Relaxed structures from a DFT study of the gas-phase insertion CoCl2 + SiF2 → Co(SiClF2)Cl

They can include metastable forms and fragments. Learned potentials proposed many of the starting structures.

A free molecule (2 Cl, 1 Co, 2 F and 1 Si atoms, quartet), relaxed in ωB97X-D3(BJ):
6
pbc="F F F"
Co 1.354 0.651 0.487
Cl 3.222 1.533 1.027
F -1.001 -1.761 0.541
Si -0.738 -0.339 -0.136
F -2.006 0.556 0.243
Cl -0.83 -0.641 -2.162

A free molecule (2 Cl, 1 Co, 2 F and 1 Si atoms, doublet), relaxed in ωB97X-D3(BJ):
6
pbc="F F F"
Co -1.245 -0.366 0.556
Cl -1.277 -2.029 1.822
F 1.718 1.121 0.368
Si 0.613 0.204 -0.292
F 1.273 -0.373 -1.607
Cl -1.081 1.444 -0.847

An intermediate (2 Cl, 1 Co, 2 F and 1 Si atoms, quartet), relaxed in ωB97X-D3(BJ):
6
pbc="F F F"
Co 1.268 0.564 0.182
Cl 0.111 -1.228 1.314
Cl 3.025 1.757 0.005
F -1.279 -1.299 -1.385
Si -0.874 -0.149 -0.364
F -2.251 0.355 0.248

The reactants' complex (2 Cl, 1 Co, 2 F and 1 Si atoms, quartet), relaxed in ωB97X-D3(BJ):
6
pbc="F F F"
Co -1.135 0.305 0.328
Cl -3.085 -0.313 0.838
Cl 0.219 1.619 -0.872
F 0.589 -0.519 0.993
Si 1.897 -0.021 -0.06
F 1.515 -1.07 -1.227
